Calculated properties

Compound & Symmetry & Theory & R(450 nm) [%] & R(550 nm) [%] & R(633 nm) [%] & R(650 nm) [%] \\
\hline
AlZrFe2 & Fm-3m & DFT-r2SCAN & 50 & 42 & 51 & 51 \\
NdLi3Sb2 & P-3m1 & DFT-r2SCAN & 41 & 39 & 42 & 42 \\
W2Ta5 & R-3m & DFT-r2SCAN & 49 & 49 & 49 & 50 \\
Ag4Zn8In & Pmm2 & DFT-r2SCAN & 72 & 70 & 71 & 72 \\
Sr5Ag3 & I4/mcm & DFT-r2SCAN & 57 & 68 & 70 & 70 \\
Mg2SrGe2 & I4/mmm & DFT-r2SCAN & 47 & 51 & 50 & 49 \\
YbEuSi4N7 & P63mc & DFT-r2SCAN & 18 & 17 & 16 & 16 \\
Cu4IrZr & F-43m & DFT-r2SCAN & 57 & 53 & 47 & 46 \\
PdNi4Y2As3 & P-4m2 & DFT-r2SCAN & 44 & 47 & 51 & 51 \\
Sn7InBa2 & P-4m2 & DFT-r2SCAN & 65 & 62 & 60 & 60 \\
Mg4YCa3 & P4/mmm & DFT-r2SCAN & 52 & 53 & 58 & 58 \\
IrRuLa2Ge4 & Amm2 & DFT-r2SCAN & 39 & 45 & 50 & 51 \\
GaAu4Cu3 & Cmmm & DFT-r2SCAN & 62 & 65 & 71 & 72 \\
ScFeNi2C & P4/mmm & DFT-r2SCAN & 40 & 45 & 48 & 49 \\
BaMg9Al2 & I41/amd & DFT-r2SCAN & 80 & 77 & 76 & 75 \\
Bi3Rh2 & P63/mmc & DFT-r2SCAN & 49 & 60 & 68 & 69 \\
IrPd2Te6 & C2/m & r2SCAN+rVV10 & 47 & 50 & 52 & 53 \\
ZrHfAs2Te2 & Imm2 & DFT-r2SCAN & 40 & 38 & 41 & 41 \\
Tc2LaSi2B & P4/mmm & DFT-r2SCAN & 37 & 46 & 52 & 53 \\
Zn4ScCa & F-43m & DFT-r2SCAN & 31 & 70 & 78 & 77 \\
Pd2MnV & P4/mmm & DFT-r2SCAN & 66 & 59 & 57 & 57 \\
Ga2NiTm & Cmcm & DFT-r2SCAN & 48 & 54 & 59 & 60 \\
GaCoTi & P-62m & DFT-r2SCAN & 58 & 58 & 58 & 58 \\
SnAg2Ca8 & C2/m & DFT-r2SCAN & 53 & 56 & 63 & 64 \\